Computed values

monoclinic CsRbGe2F6 (space group Pm) was studied in PET-MAD-S 1.6 (machine-learned potential), where its Hill-averaged shear modulus GH equals 6.34 GPa, its Hill-averaged Young's modulus equals 16.77 GPa, its Poisson's ratio from the Hill-averaged bulk and shear moduli equals 0.323, its vL (polycrystal) equals 2.533 km s⁻¹, its transverse acoustic velocity vT in polycrystalline form equals 1.295 km s⁻¹ and its Debye temperature (elastic) equals 156.6 K. Within BEEF-vdW, NiAsTe (space group P3m1) (remark: without LO-TO splitting) is found to have an ω_max(Γ) of 226 1/cm. hexagonal LaCu2In3 (space group P6/mmm) was studied in DFT-r2SCAN (remark: without LO-TO splitting), where its ω_max(Γ) equals 212 1/cm. Within DFT-HSE06, tetragonal Hg5Zn2Se7 (space group I-4m2) is found to have a calculated smallest valence-to-conduction band gap at the same k-point of 0.357 eV.